{"formula": "PtAg₂Zn₃", "sg": "P4/mmm", "xc": "PET-MAD-S 1.6 (machine-learned potential)", "stiffness matrix element C44 [GPa]": 51.71, "νH": 0.343, "isotropic aggregate VP [km s⁻¹]": 3.674, "shear sound speed (polycrystalline) [km s⁻¹]": 1.798, "θD^el [K]": 242.9}